First-principles data

formula, space group, case, functional, remark, result
indium gallium zinc oxide, "R3m, rhombohedral", "Sn_Ga center, ordered model, q = +1, n_def = 1×10²⁰ cm⁻³, without phonon-carrier scattering", r²SCAN + T-matrix and Boltzmann transport, "this method missed its lab check on dopants that give free carriers; the real, disordered material conducts heat much less well", average phonon-defect scattering rate at 1.5 THz due to the mass difference only 0.32 ns⁻¹
monoclinic hafnia, -, "Ni_Hf center, q = -2, S = 2/2, without phonon–carrier scattering, n_def = 1×10²⁰ cm⁻³", r²SCAN + T-matrix and Boltzmann transport, this method missed its lab check on dopants that give free carriers; leaves out scattering by the defect's spin or reorientation; the host's anharmonic force constants fit less well than usual, average phonon-defect scattering rate at 1.5 THz due to the mass difference only 0.48 ns⁻¹; average phonon-defect scattering rate at 2 THz due to the mass difference only 1.5 ns⁻¹; average phonon-defect scattering rate at 3 THz due to the mass difference only 9.6 ns⁻¹; average phonon-defect scattering rate at 4 THz due to the mass difference only 33 ns⁻¹; average phonon-defect scattering rate at 6 THz due to the mass difference only 47 ns⁻¹; average phonon-defect scattering rate at 8 THz due to the mass difference only 34 ns⁻¹
zinc-blende boron phosphide, -, "H_P center, charge state -1, 1 unpaired electron, off-center H, free-carrier scattering neglected, defect concentration 1×10²⁰ cm⁻³", r²SCAN + T-matrix and Boltzmann transport, this method missed its lab check on dopants that give free carriers; leaves out scattering by the defect's spin or reorientation, average phonon-defect scattering rate at 1.5 THz due to the mass difference only 0.031 ns⁻¹; average phonon-defect scattering rate at 2 THz due to the mass difference only 0.096 ns⁻¹; average phonon-defect scattering rate at 3 THz due to the mass difference only 0.46 ns⁻¹; average phonon-defect scattering rate at 4 THz due to the mass difference only 1.4 ns⁻¹; average phonon-defect scattering rate at 6 THz due to the mass difference only 6.7 ns⁻¹; average phonon-defect scattering rate at 8 THz due to the mass difference only 26 ns⁻¹
wurtzite aluminum nitride, "P63mc, hexagonal", "C_N center, 1×10²⁰ cm⁻³ defects in the +5 charge state, C displaced on relaxation into an interstitial–vacancy-like pair, without phonon–carrier scattering", HSE06 (partly with r²SCAN force constants) + T-matrix and Boltzmann transport, the same calculation in r2SCAN missed its lab check on dopants that give free carriers; the force constants are rough, average phonon-defect scattering rate at 2 THz due to the mass difference only 0.00061 ns⁻¹; average phonon-defect scattering rate at 3 THz due to the mass difference only 0.0030 ns⁻¹; average phonon-defect scattering rate at 4 THz due to the mass difference only 0.0095 ns⁻¹; average phonon-defect scattering rate at 6 THz due to the mass difference only 0.052 ns⁻¹; average phonon-defect scattering rate at 8 THz due to the mass difference only 0.25 ns⁻¹; average phonon-defect scattering rate at 12 THz due to the mass difference only 0.16 ns⁻¹